tetragonal ordered BeGe0.5Si0.5As2 [No. 82] was studied in r²SCAN, where its cell length a equals 5.371 Å, its c lattice constant equals 10.75 Å, its calculated density equals 4.480 g/cm3 and its mean nearest-neighbour (NN) spacing equals 2.292 Å.

monoclinic NiBiF5 [No. 15] (all spins aligned parallel) was studied in GGA-PBEsol, where its cell length a equals 9.123 Å, its unit-cell parameter b equals 6.616 Å, its c lattice constant equals 7.696 Å, its calculated density equals 5.719 g/cm3 and its mean nearest-neighbour (NN) spacing equals 2.015 Å.

orthorhombic ordered Zn0.25Hg0.75S0.25Te0.75 [No. 25] was studied in GGA-PBEsol, where its cell length a equals 4.373 Å, its unit-cell parameter b equals 8.900 Å, its c lattice constant equals 6.207 Å, its calculated density equals 7.437 g/cm3 and its mean nearest-neighbour (NN) spacing equals 2.615 Å.

Sn2Pb2GeSTe4 [Imm2] was studied in r²SCAN, where its cell length a equals 4.431 Å, its unit-cell parameter b equals 22.08 Å, its c lattice constant equals 6.475 Å, its calculated density equals 6.642 g/cm3, its mean nearest-neighbour (NN) spacing equals 2.895 Å and its shortest Te–neighbor distance in the first coordination shell equals 3.001 Å.